First-principles data

[r2SCAN+rVV10] bare Si(100) slab with p(2×2) dimer buckling, surface Si atom (bonded to 3 Si, and to Cl of the adsorbate; 0.3 Å below the adsorbate-free surface's top heavy atom) beside reacted SiCl4 (split into Cl3Si (on Si) and Cl (on Si)), 0.85 nm⁻² coverage (remark: other products may be lower): smallest bonded Si–Si distance = 2.36 Å, largest bond length d(Si–Si) = 2.41 Å, bond length between surface Si and adsorbate Cl = 2.08 Å